Simulation summary

Task: estimate the DFT (r2SCAN) result for Lu,Nb-codoped polar orthorhombic Hf0.5Zr0.5O2 (Pca2₁) with 12.5% Lu and 12.5% Nb on the cation sites (unstressed, disorder represented by a single Hf12Zr12Lu4Nb4O64 quasirandom cell) (remark: not checked against measurements).
Answer: mean optical permittivity 5.00